Simulation summary

1. Al3Sr3Ge2SbO14 (P321, #150), temperature: 1000, phases: crystal: r²SCAN DFT-MD volume of the crystalline solid at 1000 K 13.48 Å3/atom